Computed values

- Y2Ge in P-62m: r2SCAN net spin moment 0.7 Bohr magnetons per atom
- shandite Rh3Sn2S2: r²SCAN+rVV10 (remark: the magnetic order is undecided) net spin moment 0.1 Bohr magnetons per atom
- hexagonal YMgGa in P-62m, no. 189: r2SCAN net spin moment 0.0 Bohr magnetons per atom
- Ag2CdGeTe4 in I-42m: r2SCAN net spin moment 0.0 Bohr magnetons per atom
- hexagonal CaScIn in P63/mmc, no. 194: r2SCAN net spin moment 0.0 Bohr magnetons per atom
- tetragonal Cu5ZnGa4 in P4/mmm, no. 123: r2SCAN net spin moment 0.0 Bohr magnetons per atom
- rhombohedral Zn3BeS4 in R3m, no. 160: r2SCAN net spin moment 0.0 Bohr magnetons per atom
- monoclinic AgAlSeS in Cc, no. 9: r²SCAN+rVV10 net spin moment 0.0 Bohr magnetons per atom
- orthorhombic Ag2MnSiSe4 in Pmn21, no. 31: r2SCAN net spin moment 0.0 Bohr magnetons per atom
- monoclinic Ba2Cu2ZrS5 in C2/m, no. 12: r2SCAN net spin moment 0.0 Bohr magnetons per atom
- rhombohedral Dy2GeI2 in R-3m, no. 166: HSE06+D3 (remark: 4f moments left out) net spin moment 0.0 Bohr magnetons per atom
- CaCd4O5 in P-6m2: r2SCAN net spin moment 0.0 Bohr magnetons per atom